Computed values

Crystal & Symmetry & System & Theory & Remark & Result & lab value \\
\hline
InGaSe2 & P63mc & atomically thin sheet, 1-layer-thick film & HSE06@PBE & doubtful & ionization potential 6.49 eV & - \\
Ca2OsH6 & Fm-3m & (111) surface, 12.4-Å-thick slab & r2SCAN meta-GGA & - & electron affinity 0.79 eV & - \\
YTiSi & P4/nmm & (100) surface, 8.1-Å-thick slab & r2SCAN meta-GGA & doubtful: it includes the strain energy of another functional's geometry & surface energy 1.66 J/m² & - \\
C49 ZrSi2 & - & (001) surface, 9.1-Å-thick slab & DFT-LDA & doubtful & density of states within about 0.2 eV of the Fermi level 0.326 states/eV per atom & - \\
beta-Mg2P2O7 & C2/m & neutral Mg vacancy, 33-atom cell, from the pure elements & MACE-MPA-0 (machine-learned potential) & - & formation energy 8.47 eV & - \\
zinc-blende SiGe & F-43m & (110) surface, 4.0 Å film, hydrogen-capped & HSE06@PBE & - & ionization potential 5.39 eV & - \\
TiTaSi2 & Immm & (100) surface, 7.1-Å-thick slab & DFT (PBE) & doubtful & density of states within about 0.2 eV of the Fermi level 0.692 states/eV per atom & - \\
Co2GeSi & C2/m & (100) surface, 5.8-Å-thick slab & DFT (PBEsol) & - & density of states within about 0.2 eV of the Fermi level 0.785 states/eV per atom & - \\
MoSTe & P3m1 & I dopant on a Te site (I_Te) (site 4 of 4), I doping level: 25% & PBE+D3(BJ) & - & density of states within about 0.4 eV of the Fermi level 0.243 states/eV per atom & - \\
MgHgF4 & Cmmm & neutral missing F atom (v_F) (2-fold site), biaxially strained by -0.8% in the (100) plane (tetragonal {110}), cell of 24 atoms, relative to the elemental phases & PBE+D3(BJ) & doubtful: it includes the strain energy of another functional's geometry & formation energy 3.66 eV & - \\
PbBr2 & P42/mnm & - & revTPSS & doubtful: it includes the strain energy of another functional's geometry & formation energy -0.99 eV per atom & PbBr2 (Pnma): formation enthalpy = -66.57 kcal/mol, or -0.9623 eV/atom (298.15 K, 3rd law analysis, electromotive force) \\
Nb2WCrN2 & P4mm & (110) surface, 4.3 Å film & optB88-vdW & doubtful & work function 3.78 eV & - \\
GaAs & - & (110) surface, 12.2-Å-thick slab & MS2 & - & electron affinity 4.02 eV & electron affinity = 4.07 eV (single crystal, (110) face, photoelectric threshold minus gap) \\
VSnO4 & Cmmm & neutral missing vanadium atom (Va_V), 24-atom supercell, referenced to the pure elements & DFT (PBEsol) & - & formation energy 7.34 eV & - \\
RuC2 & Pmmn & (100) surface, 3.8-Å-thick slab & r²SCAN+rVV10 & - & density of states within about 0.2 eV of the Fermi level 0.794 states/eV per atom & - \\
Co & Fd-3m & (001) surface, 4.3-Å-thick slab & EAM (force field) & - & surface energy 3.22 J/m² & Co (phase not stated): mean surface energy = 1.95 J/m² (at melting point) \\